(001) facet of monoclinic-phase HfO$_{2}$, fluorinated to 7.6 bridging F per nm², F atom (in F5Mo; bonded to Mo; F-Mo 1.85 Å) of reacted MoF6 (split into F5Mo (on Hf and O) and F (on Hf)), surface coverage 0.95 nm⁻² | r2SCAN ΔSCF on r2SCAN+rVV10 geometries (remark: not checked against measurements; one of several forms of this termination; the surface is metastable, as it has a lower form; other products may be lower; less sure, as electrons probably drifted into a level that the hole pulls down) | F 1s XPS chemical shift referenced to the F atom bonded to Mo in the free MoF$_{6}$ molecule -2.23 eV | screening contribution to the F 1s binding energy shift with respect to F bound to Mo in gaseous MoF$_{6}$ -1.48 eV
a rearranged form of amorphous SiO2 with free OH, after adsorbing 4.1 HCl per nm², 1.45 nm² cell | r2SCAN+rVV10 (remark: a rebuilt layer, which a real surface needn't reach; one patch of a glass that a learned potential made) | CBM of the slab's upper half vs. vacuum -2.38 eV
BAs (F-43m) with Te on 3.12% of the As sites (1.1×10²¹ cm⁻³), periodic array of neutral dopants, at the undoped r2SCAN lattice, no spin-orbit coupling | HSE06 on r2SCAN geometries (remark: not checked against measurements) | Fermi level position above the CBM (pristine host, same electron density, compensating jellium) 0.308 eV
amorphous Ga-Zn-O with Ga:Zn = 5:1, Ga atom (bonded to 4 O; 3.76 Å from the defect) at an O vacancy with one H 2.8 Å away (charge -1; as H on metal; the missing O was bonded to 3 Ga; the metals nearest to the vacant site are Ga at 1.5 Å, Ga at 1.6 Å, Ga at 2.3 Å, Ga at 2.9 Å and Ga at 3.1 Å) | LAK on r2SCAN geometries (remark: such values missed their lab check; a learned potential made the glass; metals trap two of the electrons) | C_Q(⁷¹Ga) 24.4 MHz
hfac (hexafluoroacetylacetonate) H-loss step Ir(hfac)(CO)$_{2}$* → Ir(CF$_{3}$C(O)CC(CF$_{3}$)O)(CO)$_{2}$* + H* on Ir(211) precovered with 7.7 NH per nm², 1.82 nm² cell, hfac: hexafluoroacetylacetonate | rev-vdW-DF2 (remark: this method missed its lab check on clean surfaces' barriers; the barrier may be far too high, as the path may not begin at the reactant's lowest pose; it binds differently on the clean surface) | transition-state destabilisation relative to the clean surface, both energies referenced to the gas (positive = less stable) 2.46 eV
polar orthorhombic (Pca21) Hf0.5Zr0.5O2 with Gd on 12.5% of the cation sites and compensating vacancies on 3.12% of the O sites, (111) film at +2% biaxial strain, one quasi-random Hf14Zr14Gd4O62 cell | r2SCAN+rVV10 (remark: the polar phase is strongly distorted) | average AIM (Bader) charge of Hf 2.73 e
c-silicon, platinum–bismuth complex (Pt$_{\mathrm{Si}}$–Bi$_{\mathrm{Si}}$), spin magnetic moments of 1 and 0 μB in charge states 0 and -1, respectively, metastable in charge state -1 | DFT-HSE06 (remark: the spin is unsure; such values missed their lab check) | E(q = 0, R$_{eq}$ of q = -1) − E(q = 0, R$_{eq}$ of q = 0) 0.08 eV | Huang–Rhys factor in charge state 0, starting from the geometry of charge state -1 4.4 | accepting-mode phonon energy ħΩ for charge state 0, along the 0/-1 configuration coordinate 17 meV | E(q = -1, R$_{eq}$ of q = 0) − E(q = -1, R$_{eq}$ of q = -1) 0.08 eV | Huang–Rhys factor in charge state -1, starting from the geometry of charge state 0 4.4 | accepting-mode phonon energy ħΩ for charge state -1, along the 0/-1 configuration coordinate 17 meV
amorphous In-Ga-Zn oxide (In:Ga:Zn = 1:3:2), O atom (neighbours Zn at 1.83 Å (which has 4 O), Ga at 1.83 Å (4 O), Zn at 1.92 Å (4 O); 2.37 Å from the defect) at an O vacancy with one H 2.6 Å away (charge -1; as H on metal; the missing O was bonded to 1 Ga and 3 Zn; the metals nearest to the vacant site are Ga at 1.5 Å, Zn at 1.7 Å, Zn at 1.8 Å, Zn at 3.0 Å and Ga at 3.3 Å) | LAK ΔSCF on r2SCAN geometries (remark: not checked against measurements; a learned potential made the glass; metals trap two of the electrons, and in HSE06 such forms are almost never as stable as charge +1; without the cell's charged background, about 0.2 eV higher per unit of positive charge) | core-electron binding energy shift ΔCEBE of O 1s from the O mean in the defect-free film -0.80 eV